Sc4FeAl3(110) slab (P4/mmm), slab thickness = 9.1 Å; SevenNet-0 (machine-learned potential); surface formation energy: 1.23 J/m²